DFT results

| Crystal | Space group | Case | Theory | Remark | p contribution to the site's PAW-sphere spin magnetisation [electrons] |
|---|---|---|---|---|---|
| monoclinic HfO2 | - | lutetium substituting for hafnium paired with silicon substituting for hafnium, charge 0, spin 1/2, about C1 symmetry, nucleus: O with 3 Hf at 2.05 to 2.12 Å, 2.72 Å from the atom with the most spin | hybrid DFT (HSE06) | a lower, rearranged state exists | 0.013 |
| corundum (Al2O3) | - | sodium substituting for aluminum, charge 0, spin 1, about C1 symmetry, nucleus: O with 3 Al at 1.87 to 1.96 Å and 1 Na at 2.11 Å, with the most spin, mean of 2 alike | hybrid DFT (HSE06) | - | 0.534 |
| ordered Hf0.5Zr0.5O2 | Pc, #7 | scandium substituting for hafnium paired with scandium substituting for hafnium, polar orthorhombic phase, Hf and Zr in alternate (001) planes, charge -1, spin 1/2, about C1 symmetry, nucleus: O with 2 Zr at 2.04 to 2.14 Å and 1 Hf at 2.15 Å, 2.77 Å from the atom with the most spin | hybrid DFT (HSE06) | this charge is never the stable one | 0.022 |